Within r2SCAN meta-GGA, tantalum trialuminide (TaAl₃) (space group I4/mmm) (D022 structure, in tension along [001], other stresses relaxed) (remark: not checked against measurements; in r2SCAN an instability sets in before the peak) is found to have an engineering tensile strain at the peak stress of 25 %. TiN (space group Fm-3m) (in tension along [221], other stresses relaxed) was studied in RPBE (remark: not checked against measurements; in r2SCAN an instability sets in before the peak), where its engineering tensile strain at the peak stress equals 30 %. Within DFT (PBEsol), cobalt disilicide (CoSi₂) (space group Fm-3m) (fluorite structure, uniaxial tension along [100], all other stress components relaxed) (remark: not checked against measurements; in r2SCAN an instability sets in before the peak) is found to have an engineering tensile strain at the peak stress of 55 %. Within DFT (PBEsol), W (space group Im-3m) (in tension along [111], other stresses relaxed) (remark: not checked against measurements) is found to have an engineering tensile strain at the peak stress of 25 %. Within r2SCAN meta-GGA, Ru₂Al₃ (space group I4/mmm) (Os₂Al₃-type, uniaxial tension along [001], other stress components relaxed) (remark: not checked against measurements) is found to have an engineering tensile strain at the peak stress of 16.2 %. TaN (space group Fm-3m) (in tension along [100], other stresses relaxed) was studied in RPBE (remark: not checked against measurements; in r2SCAN the structure is unstable, or nearly so, even before it's strained; earlier instabilities weren't tested), where its engineering tensile strain at the peak stress equals 11.3 %. Within DFT (PBEsol), silicon(IV) oxide (SiO₂) (space group P3₁21) (α-quartz structure, uniaxial tension along [10-10], all other stress components relaxed) (remark: not checked against measurements; another distortion may set in much earlier; the crystal gives way abruptly) is found to have an engineering tensile strain at the peak stress of 41.9 %. Within r2SCAN meta-GGA, lithium metatantalate (LiTaO₃) (space group R3c) (LiNbO₃-type, uniaxial tension along [10-10], other stress components relaxed) (remark: not checked against measurements) is found to have an engineering tensile strain at the peak stress of 8.8 %. Within DFT (PBEsol), platinum dialuminide (PtAl₂) (space group Fm-3m) (fluorite structure, uniaxial tension along [100], all other stress components relaxed) (remark: not checked against measurements; in r2SCAN an instability sets in before the peak) is found to have an engineering tensile strain at the peak stress of 55 %. Within DFT (PBEsol), elemental rhodium (Rh) (space group Fm-3m) (under uniaxial tension along [210], all other stress components relaxed) (remark: not checked against measurements) is found to have an engineering tensile strain at the peak stress of 10 %. Within DFT (PBEsol), carborundum (SiC) (space group P6₃mc) (4H structure, tensile strain applied along [2-1-10], other strain components free to relax) (remark: not checked against measurements) is found to have an engineering tensile strain at the peak stress of 27.5 %. Within RPBE, aluminum(III) oxide (Al₂O₃) (space group R-3c) (corundum structure, uniaxial tension along [10-1-1], all other stress components relaxed) (remark: not checked against measurements) is found to have an engineering tensile strain at the peak stress of 8.8 %.